We ran rev-vdW-DF2 on (1,3-cyclohexadiene)(methylcyclopentadienyl)iridium adsorbed on bare Ir(111) (molecularly adsorbed at 0.98 per nm²) (remark: the same calculation in r2SCAN+rVV10 missed its lab check; partly dissociated, with a bond stretched by over 18%) and found that its binding energy to the surface (negative if bound) is -3.04 eV.
When MoO2(acac)2 adsorbed on Mo(110) precovered with 9.1 NH per nm² (1.75 nm² cell, acac: acetylacetonate) is calculated with rev-vdW-DF2 (remark: this method missed its lab check on clean surfaces; the layer rearranges into a higher form than its reference, and a lower one may exist; the layer has a lower arrangement that the search missed), the ΔE_ads (negative for stable adsorption) is -4.83 eV.
When ZnEt2 adsorbed on GaN(10-10), with one F on each top Ga and one H on each top N (coverage 1.01 per nm², intact) is calculated with HSE06-D3//r2SCAN+rVV10 (remark: not checked against measurements), the binding energy to the surface (negative if bound) is -0.87 eV.
We ran RPBE-D3//r2SCAN+rVV10 on Si2H6 adsorbed on amorphous HfO2 with 6.7 F per nm² (coverage 0.84 per nm², intact) (remark: not checked against measurements; one small patch, and a learned potential made the glass; the surface is metastable, as it has a lower form) and found that its binding energy to the surface (negative if bound) is -0.50 eV.